DFT results

Within r²SCAN+rVV10, a Ti-on-La substitution (Ti(La)) in sodium lanthanum iron oxide (NaLa2FeO6) (R-3) (1 of 6 replaced) is found to have a net spin moment of the cell of 8 μB and a largest spin moment on one atom of 2.415 μB. Within BEEF-vdW, a Pb-on-Ge substitution (Pb(Ge)) (next to 6 Fe and 3 Mn) in manganese iron germanide (MnFeGe) (P31m) (1 of 9 replaced) (remark: doubtful) is found to have a net spin moment of the cell of 44.31 μB. Within r²SCAN+D3(BJ)-ATM, a neutral O vacancy defect (Vac(O)) in Cs2OsO2F4 (C2/m) (36-site supercell) is found to have a net spin moment of the cell of 2 μB. Within r2SCAN, a Bi-on-Si substitution (Bi(Si)) in post-perovskite magnesium metasilicate (x_Bi = 8.33%) is found to have a net spin moment of the cell of 1 μB and a largest spin moment on one atom of 0.181 μB. Neutral interstitial P (P(i)) in indium aluminum phosphide (In2AlP3) (Pm) (24-site supercell) was studied in HSE06 (remark: doubtful), where its net spin moment of the cell equals 0.500 μB and its largest spin moment on one atom equals 0.135 μB. Within r²SCAN+D3(BJ)-ATM, a neutral P-on-Zn antisite defect (P(Zn)) in Zn2PBr (P-4m2) (32-site supercell) is found to have a net spin moment of the cell of 1 μB and a largest spin moment on one atom of 0.367 μB. Within r2SCAN, a neutral O vacancy in K2H2MnOF5 (P21/m) (44-atom cell) (remark: not the ground state) is found to have a net spin moment of the cell of 16 μB and a largest spin moment on one atom of 3.434 μB. A vanadium-on-Cu substitution in CZTSe (Cu2ZnSnSe4) (I-42m) (1 of 8 replaced) was studied in r²SCAN+D3(BJ)-ATM (remark: doubtful: the moment doesn't fit the electron count, so bands are partly filled on this k-mesh), where its net spin moment of the cell equals 2.886 μB and its largest spin moment on one atom equals 2.341 μB. Within PBEsol, a neutral Ir vacancy defect (Vac(Ir)) in iridium mercury oxide (Ir2HgO6) (P-31m) (27-site supercell) (remark: doubtful: two programs disagree under PBEsol) is found to have a net spin moment of the cell of 0.001 μB. A Bi-on-S substitution (Bi(S)) (site 1 of 3) in Ag2CdSiS4 (Pmn2_1) (1 of 16 replaced) was studied in PBEsol (remark: doubtful: the moment doesn't fit the electron count, so bands are partly filled on this k-mesh), where its net spin moment of the cell equals 0.842 μB and its largest spin moment on one atom equals 0.183 μB. Within HSE06, a P-on-S substitution (P(S)) in NpOS (P4/nmm) (1 of 8 replaced) is found to have a net spin moment of the cell of 23 μB and a largest spin moment on one atom of 2.742 μB. A Bi-on-Si substitution (Bi(Si)) in sillimanite (Al2SiO5) (1 of 4 replaced) was studied in N12, where its net spin moment of the cell equals 1.001 μB and its largest spin moment on one atom equals 0.360 μB.